Crystal & Symmetry & System & Theory & Result \\
\hline
Nb$_{4}$BaO$_{6}$ & Cmmm & Cl substituting for O (4-fold site), 1/18 substitution & r2SCAN+D3(BJ) & near-Fermi-level density of states (DOS, window half-width ≈ 0.4 eV) 0.276 states/eV per atom \\
Sc$_{8}$CAs$_{3}$S$_{3}$ & R$\bar{3}$m & - & PBEsol & near-Fermi-level density of states (DOS, window half-width ≈ 0.4 eV) 0.515 states/eV per atom \\
Pd$_{2}$Pt$_{6}$La$_{2}$P & Cm & - & PBEsol & near-Fermi-level density of states (DOS, window half-width ≈ 0.4 eV) 0.460 states/eV per atom \\
NbSn2S5Se & P1 & In substituting for Sn (next to 6 S), 1 in 8 & rVV10 & near-Fermi-level density of states (DOS, window half-width ≈ 0.4 eV) 0.232 states/eV per atom \\
NiCaSi$_{2}$ & C2/c & - & PBEsol & near-Fermi-level density of states (DOS, window half-width ≈ 0.4 eV) 0.408 states/eV per atom \\
Ca3Pt2Ge3 & P21/m & - & LDA & near-Fermi-level density of states (DOS, window half-width ≈ 0.4 eV) 0.503 states/eV per atom \\
Ga$_{4}$NiCa & Pmma & Pt substituting for Ni, 1/4 substitution & HISS & near-Fermi-level density of states (DOS, window half-width ≈ 0.4 eV) 0.231 states/eV per atom \\
RuPdCaGe$_{2}$ & I$\bar{4}$m2 & neutral missing Ca atom, 25 atoms/cell & r2SCAN & near-Fermi-level density of states (DOS, window half-width ≈ 0.4 eV) 0.401 states/eV per atom \\
Ag$_{2}$Pd$_{9}$Nb & P4/mmm & - & SCAN+rVV10 & near-Fermi-level density of states (DOS, window half-width ≈ 0.4 eV) 0.781 states/eV per atom \\
Ni$_{2}$Co$_{5}$Fe$_{7}$ & P4/mmm & - & r2SCAN & near-Fermi-level density of states (DOS, window half-width ≈ 0.4 eV) 0.677 states/eV per atom; spin polarization near E$_{F}$ -59.62 %; maximum atom-resolved spin moment 3.174 Bohr magnetons \\
SnSi$_{4}$C$_{2}$Ge$_{3}$ & Cm & - & HSE06 & near-Fermi-level density of states (DOS, window half-width ≈ 0.4 eV) 0.112 states/eV per atom \\
In$_{4}$YLa$_{3}$ & P4/mmm & Zn substituting for In (8-fold site), 1/16 substitution & r2SCAN & near-Fermi-level density of states (DOS, window half-width ≈ 0.4 eV) 0.623 states/eV per atom \\